Computed values

1. a bilayer of SnSSe (Se-Sn-S from the bottom) on SnS2 midway between AbC AcB and AbC BaC stacking, sites lettered from the bottom, anions in capitals, strained to a common lattice: HSE06-D3(BJ) on r2SCAN+rVV10 geometries (remark: not checked against measurements; sensitive to the layer spacing, which this method didn't relax) energy relative to AbC AcB stacking 26.01 meV per unit cell
2. NiSi2 (nickel disilicide) (space group Fm-3m), random distribution of Cu on the Si sublattice, 5.8 per 100 lattice sites, or 9% of the Si sites: LDA on PBEsol geometries density of states at the Fermi level 0.22 states/(eV atom)